First-principles data

* interstitial Be in organosilicate glass (SiCOH) with a CH3/Si ratio of 2/3, charge +1, Fermi level at mid-gap, mean over cells' lowest sites: DD-PBE0 on r2SCAN geometries (remark: not checked against measurements; the glass is a bond-switching model) solution energy relative to an isolated Be atom -2.07 eV
* tetragonal Hf<sub>0.5</sub>Zr<sub>0.5</sub>O<sub>2</sub>:Ti (P42/nmc, Ti at 12.5% of cations), clamped to the polar phase's (001) plane at 0% biaxial strain, in its own lowest orientation, one quasi-random Hf14Zr14Ti4O64 cell: HSE06 on r2SCAN+rVV10 geometries (remark: not checked against measurements; the tetragonal cell is distorted, and is tetragonal only on average) highest occupied level relative to that of the polar Pca2_1 film, aligned at the anions -0.13 eV, CBM position referenced to the CBM of the polar Pca21 film, using anion alignment 0.28 eV
* amorphous In-Ga oxide (In:Ga = 1:2), In atom (bonded to 6 O at 2.08 to 2.25 Å), defect-free, quenched sample 7: r2SCAN with semicore states (remark: such values missed their lab check, which had only other elements; a learned potential made the glass; the sign means little, as η is near 1) ¹¹⁵In NQCC (C_Q) -247 MHz
* Ru(0001), with a quarter layer of O in hcp hollows (2×2), band of the skeletal bend at CH bonded to two C and Ru (mixed with the antisymmetric Ru-C stretch of CH bonded to two C and Ru; 3 modes per cell) at the reacting site after the step RuCp2 → C10H9Ru* + H* (RuCp2 dissociates at a C-H bond of a ring), 1.0 nm² cell: DFT (PBEsol) (remark: not checked against measurements; the product may have lower forms) absolute IR intensity A per cell (E-field perpendicular to the surface) 0.3 km/mol